Calculations on Bi2InO6 (space group P42/mnm) (element: O) with r²SCAN, with a core hole yield a mean O 1s binding energy with a core hole of 528.64 eV and a range of the O 1s binding energies over the sites of 0.04 eV. Calculations on BaInO (barium indium oxide) (space group Pbcm) with DFT (r2SCAN) yield a volume of 23.1 Å³/atom. With hybrid DFT (HSE06), we obtain for Ga₄As₂S₃ (space group Cmc2₁) a calculated band gap of 2.76 eV. With DFT (r2SCAN), we obtain for a (210)-oriented surface of Hf₂SiN₄ (space group Fd-3m) a surface energy of 1.51 J/m2. Calculations on stannite Cu2CdSnS4 (space group I-42m) with r²SCAN+rVV10 yield a shear modulus of 25 GPa and a Young's modulus of 67 GPa. With DFT (r2SCAN), we obtain for a (311)-oriented surface of Ba₆Mg₂₃Si (barium magnesium silicide) (space group Fm-3m) (remark: perhaps lowered by a distortion) a surface energy of 0.63 J/m2. Calculations on Ga₁₁O₁₅N (space group P1) with DFT (r2SCAN) yield a lattice thermal conductivity in its best direction at 300 K by the Boltzmann equation in r2SCAN of 14.33 W/(m K). Calculations on NaP₄N₇ (space group C2/c) with r²SCAN+rVV10 yield a bulk modulus of 122 GPa. Calculations on the (134) surface of LuYCo4 (space group Immm) with DFT (r2SCAN) yield a surface energy of 1.75 J/m2. Calculations on Ba₂BiAlTe₃Se₂ (space group Pnma) (gap: own, wavelength: 248, period: 100, width: 30, height: 150) with Meep, on r²SCAN yield a wire-grid extinction ratio at 248 nm of 37.8 dB and a wire-grid transmittance at 248 nm of 43 %. Calculations on Cs6CdIn6Sn6 (space group R-3) with DFT (r2SCAN) yield a formation energy of -0.23 eV/atom. With AMSET without the carriers' screening of phonons (r²SCAN's bands fitted to HSE06's, with spin-orbit coupling), we obtain for demicheleite-(I) (bismuth sulfide iodide) (temperature: 900, bands: hse06, carriers: electrons, doping: 19) a Seebeck coefficient with 10¹⁹ electrons per cm³ at 900 K by AMSET of -466 μV/K, a peak power factor with electrons at 900 K by AMSET of 3.7 μW/(cm K²), a peak power factor with electrons at 900 K by AMSET along the best axis of 8.5 μW/(cm K²), a ratio of the best axis's peak power factor with electrons at 900 K by AMSET to the worst axis's at that doping of 11.5 and a peak figure of merit with electrons at 900 K for an assumed lattice of 0.30. Calculations on TiV3O (space group P4/mmm) (spin-orbit: if heavy) with anisotropic Eliashberg theory in r²SCAN yield a superconducting temperature by anisotropic Eliashberg theory in r2SCAN, with any correction for spin-orbit coupling of 4.7 K. Calculations on Na2Sr2(SO4)3 (space group I213) with hybrid DFT (HSE06) yield a volume of 14.5 Å³/atom. Calculations on Ag2MgF8 (space group P21/c) with DFT (r2SCAN) yield a formation energy of -1.88 eV/atom. Calculations on Sc₂AsS (space group R-3m) with r²SCAN, harmonic yield a lowest optical phonon at Γ (negative if imaginary) by r2SCAN of 186 cm⁻¹, a highest phonon at Γ without the LO shift by r2SCAN of 296 cm⁻¹, a lowest phonon among the waves that double the cell (negative if imaginary) by r2SCAN of 92 cm⁻¹, a most imaginary phonon (negative, or 0 if there is none) by r2SCAN of 0 cm⁻¹, a top of the phonon spectrum by r2SCAN of 296 cm⁻¹ and a mean phonon frequency by r2SCAN of 204 cm⁻¹.